DFT results

Task: estimate the r2SCAN+rVV10 result for Ba4PdH2F6 [No. 139].
Answer: formation energy -3.09 eV/atom

Task: estimate the r2SCAN+rVV10 result for Li5AgAs2 (lithium silver arsenide) [No. 187].
Answer: formation energy -0.67 eV/atom

Task: estimate the HSE result for ThNF [No. 186].
Answer: formation energy -2.94 eV/atom

Task: estimate the r²SCAN result for KLi2AlF6 (potassium lithium aluminum fluoride) [No. 148].
Answer: formation energy -3.46 eV/atom

Task: estimate the r²SCAN result for YZr3C3N [P4/mmm].
Answer: formation energy -1.19 eV/atom

Q: What does r²SCAN give for Li4CuOF4 [No. 129]?
A: The formation energy is -2.64 eV/atom.

Task: estimate the r2SCAN+U result for KNa3AgF5 (potassium sodium silver fluoride) [No. 160].
Answer: formation energy -2.56 eV/atom

Q: What does r²SCAN give for HfMn6Sn5Sb (hafnium manganese tin antimonide) [No. 187]?
A: The formation energy is -0.10 eV/atom.

Task: estimate the r2SCAN+rVV10 result for CsRb2AuGe4 (cesium rubidium gold germanide) [No. 59].
Answer: formation energy -0.32 eV/atom

Task: estimate the GGA-PBE result for Ti4H7 (titanium hydride) [No. 215].
Answer: formation energy -0.47 eV/atom

Q: What does r²SCAN give for YbAsO4 [I41/amd]?
A: The formation energy is -2.40 eV/atom.

Q: What does r²SCAN give for LaIr2B3 [P6/mmm]?
A: The formation energy is -0.05 eV/atom.

Task: estimate the r2SCAN+U result for Hg2Ni3F15 (mercury nickel fluoride) [No. 1].
Answer: formation energy -1.62 eV/atom

Task: estimate the GGA-PBEsol result for LaCo4Tl4 [I4/m].
Answer: formation energy 0.24 eV/atom

Q: What does GGA-PBE give for intermetallic MgTiPd2 [No. 225]?
A: The formation energy is -0.61 eV/atom.

Q: What does r²SCAN give for Th5Sn3B [P63/mcm]?
A: The formation energy is -0.60 eV/atom.

Q: What does r2SCAN+rVV10 give for KMnHO [No. 9]?
A: The formation energy is -1.10 eV/atom.

Q: What does r²SCAN give for Ti3Ru3Ge2Si [No. 189]?
A: The formation energy is -0.79 eV/atom.

Task: estimate the r²SCAN result for Pd3TlPbS2 [R-3m].
Answer: formation energy -0.46 eV/atom

Task: estimate the r²SCAN result for SrMgPd3Ge (strontium magnesium palladium germanide) [No. 187].
Answer: formation energy -0.68 eV/atom

Task: estimate the r²SCAN result for CrO2 [R-3m].
Answer: formation energy -1.96 eV/atom
When CrO2 (P42/mnm) is measured, the formation enthalpy is -590 kJ/mol (298 K).

Q: What does GGA-PBE give for U2IrC2 (uranium iridium carbide) [No. 139]?
A: The formation energy is -0.34 eV/atom.

Task: estimate the r²SCAN result for intermetallic Mn3Ni8Al5 [No. 221].
Answer: formation energy -0.53 eV/atom

Q: What does GGA-PBE give for Ni6P [Pmmn]?
A: The formation energy is -0.13 eV/atom.